First-principles data

When Hf4C2AsS [P-6m2] is calculated with r2SCAN meta-GGA, the reflectivity R(λ = 589 nm) is 43.50 %, the refractive index n (λ = 589 nm) is 2.869, the extinction coefficient κ (λ = 589 nm) is 2.311, the refractive index n (λ = 193 nm) is 2.192 and the extinction coefficient κ (λ = 193 nm) is 1.727.
We ran MACE-MPA-0 (machine-learned potential) on Rb₄SiO₄ [P1̄] (under uniaxial strain of -1% in the [100] direction) and found that its total energy per atom referenced to zero strain is 0.303 meV atom⁻¹ and its uniaxial stress σ (positive in tension) is -0.461 GPa.
When MnFePd2 [I4/mmm] is calculated with HSE06 hybrid DFT (remark: not the ground state), the enthalpy of formation is -0.5 eV atom⁻¹.
We ran HSE06 hybrid DFT on RhTiP [Pnma] and found that its enthalpy of formation is -1.4 eV atom⁻¹.
When Pt₂Co [Immm] (udud magnetic order) is calculated with DFT (PBEsol), the average nearest-neighbor distance ⟨dNN⟩ is 2.641 Å.
When C₁₈H₁₂N₄ [P1̄] (under 1 GPa) is calculated with DD-r2SCANH, the calculated Eg is 2.8 eV.
We ran r2SCAN meta-GGA on InAu₂Gd₂ [P4/mbm] and found that its bulk modulus B is 86 GPa.
When SnCu₅Mg [P4/mmm] (cell parameters taken from MgPt₅Sn) is calculated with DFT (PBEsol), the reflectivity R(λ = 589 nm) is 79.29 %, the refractive index n (λ = 589 nm) is 1.092, the extinction coefficient κ (λ = 589 nm) is 4.089, the refractive index n (λ = 193 nm) is 0.653 and the extinction coefficient κ (λ = 193 nm) is 1.591.
We ran DFT (PBEsol) on Pb2SiC [R3m] (remark: without LO-TO splitting) and found that its ω_max(Γ) is 791 1/cm.
We ran r2SCAN meta-GGA on Sn₅Ge₁₀Pb [P3m1] and found that its calculated Eg is 0.0 eV.
We ran r2SCAN+rVV10 on Hf₃S₃Se₂Te [P3m1] (remark: doubtful: it includes the strain energy of another functional's geometry) and found that its enthalpy of formation is -1.6 eV atom⁻¹.
When LaMnNP [P4/nmm] (spins alternating (110) planes) is calculated with DFT (PBEsol), the D(E) averaged from about 0.4 eV below to about 0.4 eV above EF is 0.584 states/eV per atom, the highest spin moment of any atom is 0.527 μ_B and the energy difference ΔE with respect to the ferromagnetically initialised state is 21.74 meV per Mn atom.
We ran DFT (PBEsol) on CdHgSe2 [P-4m2] and found that its bulk modulus B is 52 GPa.
When Co5Ga3 [Cmmm] is calculated with r2SCAN meta-GGA, the cell volume per atom is 12 Å^3/atom.
When LaZrO2 [R-3m] is calculated with OFR2, the D(E) averaged from about 0.2 eV below to about 0.2 eV above EF is 0.502 states/eV per atom and the average Fermi velocity is 5.394 10⁵ m/s.
We ran PBEsol+DMFT on Rh₃Cr [Pm3̄m] (+3.6% strain along [111], no Poisson relaxation) and found that its maximum PM-phase persistent d-shell moment is 2.332 μ_B and its maximum equal-time d-shell moment is 3.043 μ_B.